Simulation summary

Formula	Space group	Case	Theory	Result
Ti6O	P-31c	(10-10) surface plane, terminated by Ti4O over 4 Ti	r2SCAN	O surface-atom displacement along the outward normal, referenced to the slab center 0.02 Å
Mn2VGa	Fm-3m	(100) surface plane, terminated by 2 Mn over VGa	r2SCAN	work function Φ 3.65 eV
ZnAlPSe	R3m	In at the Zn position	r²SCAN with HSE06 band edges	number of unpaired electrons per defect of charge +1 0.00; number of unpaired electrons per defect of charge 0 1; number of unpaired electrons per defect of charge -1 0.00
Y6N5	C2/m	neutral N vacancy, site 4h at 0 0.17 0.5, N-rich	r2SCAN	formation energy of the unrelaxed defect 4.73 eV